Mo(110), with half a layer of O in threefold hollows (2×1), C atom (in C4H10O3P; bonded to 3 H and C) of reacted BuPO3H2 (split into C4H10O3P (on Mo) and H (on O)), coverage 0.55 per nm²
functional: r²SCAN on r²SCAN+rVV10 geometries
remark: other products may be lower; the hole is probably overscreened in this small cell
q_Bader(C) with the core hole (hole charge included): -1.10 e
adsorbate Bader electron gain in the core-hole state (overstates charge transfer): 0.16

gaseous AsClBr2, name: dibromochloroarsine
functional: binary-encounter-Bethe (BEB) theory on G0W0 levels//ωB97X-D3(BJ)
remark: not checked against measurements
electron-impact TICS at 12 eV: 0.681 Å²
electron-impact TICS at 15 eV: 3.22 Å²
electron-impact TICS at 20 eV: 7.29 Å²
electron-impact TICS at 30 eV: 12.2 Å²
electron-impact TICS at 50 eV: 15.5 Å²
electron-impact TICS at 70 eV: 15.7 Å²

GaF3(01-12) at its fivefold site, ligand transfer F* + GeCl4 → Cl* + GeFCl3, which hands Cl to a top Ga atom (originally bonded to 5 F), 2.01 nm² cell
functional: r²SCAN+rVV10
remark: not checked against measurements; the ligand ends on another atom
overall reaction energy, separated reactants to separated products: -0.14 eV
E_des of the gaseous product: 0.69 eV

amorphous InGaZnO_x (In/Ga/Zn molar ratio 5/1/3), Zn atom (neighbours O at 1.90, 1.91, 2.02 and 2.04 Å; nearest metal Zn at 2.86 Å; 2.56 Å from the defect) at interstitial H (charge +1; as a hydroxyl; nearest metals Zn at 2.3 Å, Zn at 2.4 Å, Zn at 2.6 Å, In at 2.8 Å and Zn at 3.0 Å)
functional: r²SCAN
remark: such values missed their lab check; a learned potential made the glass
⁶⁷Zn C_Q: -21.0 MHz
EFG asymmetry parameter η: 0.62

hexagonal lanthanum sesquioxide, Ge-O pair (Ge_La–O_i), lowest-energy configuration for each charge state
functional: HSE
remark: the pair may not be bound; the supercell may bias an open shell's anisotropy; not checked against measurements
defect level E(+2/+1) − Ev, hydrostatic strain with ΔV/V₀ = -1.5%: 0.735 eV
defect level E(+2/+1) − Ev, hydrostatic strain with ΔV/V₀ = +1.5%: 0.979 eV
CTL (+2/+1) referenced to the valence band edge, -2% in-plane biaxial strain on (001): 0.737 eV
CTL (+2/+1) referenced to the valence band edge, +2% in-plane biaxial strain on (001): 0.938 eV
thermodynamic transition level (+2/+1) relative to the valence band maximum, uniaxial stress along [100] giving -1% strain, energetically preferred orientation: 0.814 eV
thermodynamic transition level (+2/+1) relative to the valence band maximum, uniaxial stress along [100] giving +1% strain, energetically preferred orientation: 0.832 eV

bare amorphous Al2O3, etch step *AlBr2 + HBr(g) → *AlBr2-Br + H (on 1 Br) (HBr splitting its H-Br bond; once the site has reacted with 2 HBr), at a site with one Al that starts bonded to O at 1.70, O at 1.78, O at 1.83 and Br at 2.29 Å, 1.11 nm² cell
functional: r²SCAN+rVV10
remark: one patch of a glass that a learned potential made; the path only exchanges a proton, and ends with the molecule whole; the reference surface relaxed to a lower form; the site starts with other ligands than the equation's
Al-Br distance at the transition state (a bond that the reaction forms): 2.93 Å
bromine–hydrogen separation in the transition state for the bond that breaks: 1.62 angstrom

(111) face of bare rhodium, ordered monolayer of the phosphonic acid C8H19O3P (R-PO(OH)2 → RPO3H* + ½ H2, R = octyl), 3.22 molecules/nm², 1 per cell
functional: optB88-vdW on rev-vdW-DF2 geometries
remark: not checked against measurements; noisy by about 0.05 eV
WF of the uncoated surface: 5.47 eV

oxygen interstitial close to the amorphous HfO2/amorphous InGa3Zn2O8 interface, interface 1, 2.5 Å into a-HfO2, bonds to 2 Hf + 1 O (q = +2) and to 3 Hf + 1 Zn (q = -2)
functional: TASK
remark: one site in one model; the defect moves or rebonds away from this site; its depth differs with its charge; the same calculation in HSE06 missed its lab check
U_eff (q = +1): -0.33 eV

MgSe8Zn7 [F-43m, no. 216], Hf on the Zn site (Hf_Zn), atomically ordered alloy, substitution at the 4b Wyckoff site, 4 neighbouring Se atoms, average site–Se distance 2.47 Å
functional: HSE
remark: a lower state may be missing; spin-orbit coupling matters here, and is left out; less sure for a partly filled d or f shell; the host's gap may be too narrow
(+2/+1) defect level above the top of the valence band: 1.71 eV
(+2/+1) defect level below the bottom of the conduction band: 0.79 eV

Mo segregant at the Σ3 (111)[1-10] STGB in bcc W, one segregated atom for every 0.70 nm² of boundary
functional: GGA-PBEsol
remark: only its sign in r2SCAN was checked against measurements
Rice-Wang strengthening energy per solute atom (positive = strengthening, negative = embrittling), solute in its most stable site on either fracture surface: -0.27 eV

In-Ga-O in the amorphous phase (In:Ga at. ratio 1:5), O atom (bonded to 1 In and 2 Ga at 1.82 to 2.14 Å), melt-quench model no. 8, without defects
functional: r²SCAN with semicore states
remark: such values missed their lab check; a learned potential made the glass
¹⁷O QCC (C_Q): 5.37 MHz

the gas-phase ligand exchange Pt(CH3)2(cod) + SiH(CH3)3 → PtH(CH3)(cod) + Si(CH3)4, cod: 1,5-cyclooctadiene
functional: ωB97X-D3(BJ)
length of the first reactant's platinum–carbon bond undergoing reaction: 2.06 angstrom
Mayer bond order of the reacting Pt-C bond in the first reactant: 0.93
q_Hirshfeld(Pt) in the first reactant: 0.36 e
Si–H interatomic distance for the bond undergoing reaction in the second reactant: 1.49 angstrom
Mayer bond index for the Si-H bond that reacts in the second reactant: 0.94
Hirshfeld charge of the silicon atom in the second reactant: 0.36 e

germanium [Fd-3m, no. 227], P_Ge at the 90° Shockley partial, Burgers vector 1/6⟨112⟩, line along ⟨110⟩, glide plane (111), core structure: glide set, with the single-period reconstruction, one defect per 16.1 Å of line
functional: HSE06 on r²SCAN geometries
remark: the same calculation in r2SCAN missed its lab check in Si; an electronic state is unsure
dislocation binding energy for a Fermi level 0.04 eV above the valence band maximum, positive if attractive: 0.40 eV
dislocation binding energy for a Fermi level 0.61 eV above the valence band maximum, positive if attractive: 0.89 eV

zircon-type ZrSiO4, interstitial Ti (Ti_i)
functional: DD-RSH-CAM
remark: a lower state may be missing; this method missed its lab check on levels
emission FWHM at 300 K for hole capture in charge state +2: 0.73 eV

amorphous In-Ga-Zn oxide (In:Ga:Zn = 2:1:3), O atom (neighbours Zn at 1.92 Å (which has 4 O), Zn at 2.01 Å (5 O), In at 2.03 Å (6 O), In at 2.54 Å (5 O)), defect-free, quenched sample 4
functional: LAK ΔSCF on r²SCAN geometries
remark: not checked against measurements; a learned potential made the glass
O 1s core-level binding energy shift relative to the O average in the defect-free film: -0.34 eV

a Si vacancy with added 3 H near the interface of Si2N2O on Si(001), 3.5 Å into the Si from interface 1
functional: HSE
remark: one site in one model; a nearby site is lower; a lower state of another sort isn't counted; a broken-symmetry spin state; an unsure charge correction; not checked against measurements
total binding energy with respect to 3 isolated H atoms (positive = stable), with the charge state held at +2: 11.54 eV
total binding energy with respect to 3 isolated H atoms (positive = stable), with the charge state held at -1: 9.65 eV

In-Zn-O in the amorphous phase (In:Zn at. ratio 1:2), Zn atom (bonded to 4 O; 3.54 Å from the defect) at an O vacancy holding two H (charge +2; as one H on metal and a hydroxyl; the missing O was bonded to 1 In and 3 Zn; nearest metals Zn at 1.7 Å, In at 1.9 Å, Zn at 2.2 Å, Zn at 2.7 Å and In at 3.3 Å)
functional: LAK on r²SCAN geometries
remark: such values missed their lab check; a learned potential made the glass
⁶⁷Zn C_Q: -18.0 MHz

a-InGaZnO4 (cooling rate 3 K/ps), O atom (neighbours Zn at 2.04 Å (which has 4 O), In at 2.15 Å (5 O), In at 2.18 Å (5 O), In at 2.18 Å (3 O); 2.98 Å from the defect) at an O vacancy with one H 2.5 Å away (charge 0; as H on metal; the missing O was bonded to 3 In; the metals nearest to the vacant site are In at 2.1 Å, In at 2.1 Å, In at 2.2 Å, Zn at 2.9 Å and Ga at 3.5 Å)
functional: LAK on r²SCAN geometries
remark: a learned potential made the glass; it may ionize in a larger cell; this form is never the stable one in HSE06
s-projected atomic spin population (PAW sphere): 0.008 electrons
p-orbital spin population in the atom's PAW sphere: 0.042 electrons

clean (111) surface of platinum, C atom (in C4O4W; bonded to O and W; one of 4 alike) of the adsorbed product of the step W(CO)5* → W(CO)4* + CO* (earlier: W(CO)6 dissociates at its bond to CO), at a coverage of 0.94/nm²
functional: r²SCAN on r²SCAN+rVV10 geometries
remark: the program warned about the relaxation's electronic state; the product may have lower forms
ground-state partial charge on C from Bader analysis: 0.87 e
q_Bader(C) with the core hole (hole charge included): 0.22 e
adsorbate Bader electron gain in the core-hole state (overstates charge transfer): 0.87
initial-state ΔBE(C 1s) range across like atoms (max − min): 0.31 eV

4H-carborundum [P63mc, no. 186], Ag on the Si site (Ag_Si), 4H polytype, charge -1, spin 1, on the hexagonal site of Si, about C3v symmetry, nucleus: C with 4 Si at 1.87 to 1.89 Å, 2.91 Å from the atom with the most spin, mean of 6 alike
functional: HSE
principal ¹³C hyperfine coupling constant of smallest magnitude: 5.00 MHz
intermediate-magnitude principal value of the ¹³C hyperfine tensor: 5.13 MHz
largest-magnitude principal component of the carbon-13 HFC tensor: 11.6 MHz
core-polarization contribution to the ¹³C isotropic hyperfine coupling constant: -2.26 MHz

gaseous OsO2F2, name: difluorodioxoosmium
functional: binary-encounter-Bethe (BEB) theory on G0W0 levels//ωB97X-D3(BJ)
remark: not checked against measurements
electron-impact TICS at 12 eV: 0.0877 Å²
electron-impact TICS at 15 eV: 0.375 Å²
electron-impact TICS at 20 eV: 1.97 Å²
electron-impact TICS at 30 eV: 4.97 Å²
electron-impact TICS at 50 eV: 8.05 Å²
electron-impact TICS at 70 eV: 9.25 Å²

m-zirconium(IV) oxide, Ir on the Zr site (Ir_Zr), charge +1, spin 1, about C1 symmetry, nucleus: Zr with 7 O at 2.04 to 2.39 Å, 3.37 Å from the atom with the most spin
functional: HSE
remark: not checked against measurements; the ground state is unsure
⁹¹Zr quadrupole coupling constant CQ: -29.0 MHz
EFG asymmetry parameter η: 0.51

NiSi(010) (clean surface, Pnma indexing, b = shortest axis), surface Ni atom (bonded to 4 Si, and to Cl and W of the adsorbate; 0.2 Å above the adsorbate-free surface's top heavy atom) beside intact adsorbed WCl5, at a coverage of 0.89/nm²
functional: r²SCAN ΔSCF on r²SCAN+rVV10 geometries
remark: its lab check passed, but had no case like this; the thin slab distorts; the surface is metastable, as it has a lower form; at best metastable, as a reacted form is lower
ΔEB(Ni 2p3/2) relative to the substrate line: -0.81 eV
initial-state contribution to the Ni 2p3/2 core-level shift relative to the substrate peak: -0.72 eV
final-state relaxation term in BE(Ni 2p3/2) − BE(substrate Ni 2p3/2): -0.09 eV

cleavage of AlHCl* into AlH* and Cl* on the Al/Cu-terminated (101) surface of θ-phase CuAl2
functional: RPBE//rev-vdW-DF2
remark: this method puts whole depositions too far uphill
reaction energy E_rxn, non-interacting separate adsorbates: 0.14 eV

O vacancy plus S close to the interface between amorphous Al2O3 and β-phase Ga2O3(-201), distance from interface 1 into the amorphous Al2O3: 1.1 Å
functional: TASK
remark: one site in one model; includes a wider rearrangement of the stack; the same calculation in HSE06 missed its lab check
ε(+2/0) − E_VBM(β-Ga2O3): 1.18 eV

HfCp2 adsorbed on Hf/N-terminated HfN(100)
functional: RPBE//rev-vdW-DF2
remark: the same calculation in rev-vdW-DF2 missed its lab check
formation energy relative to Hf(s), CH4(g) and H2(g): 12.05 eV

clean (111) surface of aluminum, surface Al atom (bonded to 6 Al, and to 2 O of the adsorbate; 0.2 Å above the adsorbate-free surface's top heavy atom) beside reacted RuO4 (split into O3Ru (on Al) and O (on Al)), at a coverage of 0.91/nm²
functional: r²SCAN+rVV10
remark: other products may be lower
lower end of the Al–Al bond-length range: 2.73 angstrom
longest Al-Al bond distance: 2.94 angstrom
shortest surface–adsorbate Al–O distance: 1.82 angstrom
distance from Al to its farthest bonded O neighbour in the adsorbate: 1.83 angstrom

gas-phase adduct of InF3 with SiHCl3 preceding the silylation step that forms In(SiCl3)F2 and HF, calculated as a singlet
functional: PBE0-D3(BJ)//ωB97X-D3(BJ)
remark: not checked against measurements
relative enthalpy ΔH at 298 K (isolated reactants taken as zero): -44.0 kJ mol⁻¹

one niobium atom adsorbed on a 1T-phase ZrS2 monolayer
functional: GGA-PBEsol
remark: the same calculation in r2SCAN+rVV10 missed its lab check on metal adatoms
adatom adsorption energy, E_ads = E(slab+atom) − E(slab) − E(atom): -6.318 eV

exit-channel complex of the gas-phase Mo(CH3)2F4 + Al(CH3)3 → Mo(CH3)3F3 + Al(CH3)2F ligand exchange, calculated as a singlet
functional: PBE0-D3(BJ)//ωB97X-D3(BJ)
remark: not checked against measurements
relative enthalpy ΔH at 298 K (isolated reactants taken as zero): -195.0 kJ mol⁻¹

amorphous InGaZnO_x (In/Ga/Zn molar ratio 3/2/1), Ga atom (bonded to 4 O; 2.45 Å from the defect) at an O vacancy (charge 0; the missing O was bonded to 1 In, 1 Ga and 1 Zn; nearest metals In at 1.8 Å, Ga at 2.5 Å, Zn at 2.6 Å, Zn at 2.7 Å and In at 3.3 Å)
functional: LAK on r²SCAN geometries
remark: such values missed their lab check; a learned potential made the glass; it may ionize in a larger cell
C_Q (e²qQ/h) of ⁷¹Ga: 29.7 MHz

clean (111) surface of iridium, band of the skeletal bend at N bonded to two C and two Ir (mixed with the rock of CH3 bonded to N; the highest in wavenumber of 3 such; one mode per cell) at the reacting site before the step SiMe3* → SiMe2* + Me* (earlier: SiMe3(NMe2) dissociates at its bond to NMe2), lateral cell size 1.0 nm²
functional: r²SCAN+rVV10
weight of the assigned motion in the band: 53 %